Calculated properties

At the DFT (r2SCAN) level, rhombohedral KPuN2 (space group R-3m) shows a volume per atom of 17 Å3/atom.

According to DFT (r2SCAN), tetragonal Y4Rh2CuGa (space group P4/mmm) has a volume per atom of 21 Å3/atom.

At the DFT (r2SCAN) level, rhombohedral La4Zn2InAl (space group R-3m) shows a volume per atom of 28 Å3/atom.

At the r2SCAN+rVV10 level, CsAuSnSe3 (space group C2/m) shows a volume per atom of 33 Å3/atom.

According to DFT (r2SCAN), tetragonal Mg15In4Ga (space group P4/mmm) has a volume per atom of 22 Å3/atom.

At the DFT (r2SCAN) level, monoclinic Ca2ZnAl3 (space group Cm) shows a volume per atom of 22 Å3/atom.

According to DFT (r2SCAN), orthorhombic Cr3Ni2Rh3 (space group Immm) has a volume per atom of 13 Å3/atom.

At the DFT (r2SCAN) level, tetragonal Rb3TeF7 (space group P4/mbm) shows a volume per atom of 19 Å3/atom.